r²SCAN+rVV10//rev-vdW-DF2 predicts that the reaction (CH3)2NNH2* → N(CH3)2* + NH2* on Mo(110) precovered with 2.3 (EtCp) per nm² (1.75 nm² cell) (remark: the same calculation in rev-vdW-DF2 missed its lab check on clean surfaces' barriers; the clean surface's cell may differ in width) has a coverage-induced shift of the transition-state energy from its clean-surface value, both relative to the gas phase of 0.98 eV. r²SCAN+rVV10//rev-vdW-DF2 gives the reaction Rh(EtCp)(chd)* → Rh(chd)* + (EtCp)* on Rh(111) precovered with 10.2 H per nm² (1.57 nm² cell, chd: 1,3-cyclohexadiene) (remark: the same calculation in rev-vdW-DF2 missed its lab check on clean surfaces' barriers; the clean surface's value is doubtful; DFT didn't follow the whole path; the saddle is mainly another motion than the bond's breaking; the slab's lower magnetic state isn't used) a coverage-induced shift of the transition-state energy from its clean-surface value, both relative to the gas phase of 0.33 eV. r²SCAN+rVV10//rev-vdW-DF2 predicts that the conversion of surface-bound CH3CH(CH3)OH to surface-bound CH3CH(CH2)OH and one H adatom on Ru(0001) with acac preadsorbed at an areal density of 2.5 nm⁻² (1.59 nm² cell, acac: acetylacetonate) (remark: the same calculation in rev-vdW-DF2 missed its lab check on clean surfaces' barriers; the clean surface's cell may differ in width) has a coverage-induced shift of the transition-state energy from its clean-surface value, both relative to the gas phase of 0.46 eV. rev-vdW-DF2 predicts that the reaction IrCp(CO)2* → IrCp(CO)* + CO* on Ir(111) precovered with 5.6 CO per nm² (supercell area of 1.61 nm²) (remark: this method missed its lab check on clean surfaces' barriers; it binds differently on the clean surface) has a coverage-induced shift of the transition-state energy from its clean-surface value, both relative to the gas phase of 0.95 eV. r²SCAN+rVV10//rev-vdW-DF2 gives the reaction Si3H8* → SiH3SiH2* + SiH3* on Ni/Si-terminated NiSi(111) precovered with 1.9 dmap per nm² (1.54 nm² cell, dmap: 1-dimethylamino-2-propoxide) (remark: the same calculation in rev-vdW-DF2 missed its lab check on clean surfaces' barriers; the layer has a lower arrangement that the search missed; getting through the layer probably has a higher barrier; only an estimate, as no saddle converged; the clean surface's cell may differ in width) a coverage-induced shift of the transition-state energy from its clean-surface value, both relative to the gas phase of 0.10 eV.